Simulation summary

## hexagonal Co (space group P6_3/mmc, #194), (0001) cleavage through a layer of substitutional Mo on Co sites, Γ_Mo = 4.78 nm⁻² (1 per 4 primitive 2D cells), cell charge q = 0, cleaved between atomic planes spaced by 1.98 Å
r2SCAN on rescaled PBEsol geometries results
remark: the same calculation in PBEsol missed its lab check
relaxed ΔW_sep per Mo atom (bulk-to-surface E_seg, negative if embrittling): 0.04 eV
change in relaxed work of separation ΔW_sep/W_sep,0 relative to the pure crystal: 0.7 %